DFT results

Calculations on a neutral Al-on-Mg antisite (site 3 of 3) in Mg$_{5}$In$_{6}$Al (space group Immm) (36-atom supercell, referenced to the pure elements) with MACE-MPA-0 (machine-learned potential) yield an E$_{form}$ of 0.51 eV.
With HSE12s, we obtain for RbCrVCl6 (space group P312) a computed E$_{g}$ of 2.47 eV.
With HSE06 hybrid DFT, we obtain for Zn replacing Ga in GaAl$_{3}$BAs$_{5}$ (space group R3m) (1-in-4 replacement) a computed largest gap near E$_{F}$ of 0.578 eV and a computed HOMO-LUMO energy gap ΔE$_{HL}$ of 0.000 eV.
Calculations on a (110) film of MnBiO$_{4}$ (~8 Å thick, indexed on the ordered crystal's axes) with HSE03 yield a net magnetization of 0.33 μB per atom.
With SevenNet-l3i5 (machine-learned potential), we obtain for MgNbCo$_{2}$ (space group P4/mmm) a modulus of rigidity (Hill average) of 22.38 GPa, a VRH-averaged elastic modulus E of 63.02 GPa, an elastic constant C$_{11}$ of 156.8 GPa, an elastic constant C$_{12}$ of 154.7 GPa, an elastic constant C$_{13}$ of 76.52 GPa and an elastic constant C$_{33}$ of 133.0 GPa.
With DFT (PBEsol), we obtain for Ca6CoNiMn2O12 (space group R32) (remark: not the ground state) a mean atomic volume of 11.2 Å³/atom.
Calculations on Al replacing Ga (site 3 of 3) in Sr$_{2}$Ga$_{3}$ (space group C2/c) (1-in-18 replacement) with DFT (PBEsol) yield a substitution energy E$_{sub}$ of 0.52 eV.
Calculations on the (10-10) surface of Y2IrGa3 (space group P63/mmc) (14.1 Å film) with DFT (PBEsol) yield a surface energy of 1.26 J m⁻².
With DFT (PBEsol), we obtain for a (001) film of CrPd$_{4}$ (ca. 8 Å thick, outermost chromium exchanged for molybdenum) a work function of 5.01 eV.
Calculations on a neutral In-on-Ga antisite (site 1 of 2) in In3GaSe4 (space group P1) (32-atom cell) with r2SCAN+D3(BJ) yield a mean outward relaxation of the nearest neighbours around the defect of 0.141 angstrom and a maximum atomic displacement in the host lattice of 0.183 angstrom.
With r2SCAN meta-GGA, we obtain for a HfNb$_{3}$C$_{2}$N$_{2}$(010) slab (space group Cm) (6.1 Å thick film) a ⟨d$_{NN}$⟩ of 2.077 angstrom, a slab thickness d between the centres of the outermost atoms of 4.594 angstrom and a closest atom–atom distance of 1.982 angstrom.
With vdW-DF3-opt2, we obtain for the (100) surface of CaZn3Ge2 (space group C2/m) (7.2 Å film) (remark: doubtful: it includes the strain energy of another functional's geometry) a surface energy of 0.87 J m⁻².
With r2SCAN meta-GGA, we obtain for the (11-20) surface of InSbTe2 (space group R3m) (10.7 Å film) a surface energy of 0.23 J m⁻².
With PBEsol+DMFT, we obtain for CoPd$_{4}$ (space group C2/m) a largest lasting magnetic moment of any d shell in the paramagnetic regime of 1.879 Bohr magnetons, a max. d-shell μ$_{inst}$ of 2.055 Bohr magnetons and a quasiparticle mass renormalisation of 3.097.
Calculations on a SrSiAs$_{2}$O$_{8}$(100) slab (space group C2/m) (11.8 Å thick film) with r2SCAN+D4 yield a work function of 7.46 eV.
Calculations on MnCl$_{2}$Br$_{2}$ (space group P$\bar{1}$) with DFT-LDA yield a computed largest gap near E$_{F}$ of 0.474 eV and a computed HOMO-LUMO energy gap ΔE$_{HL}$ of 0.474 eV.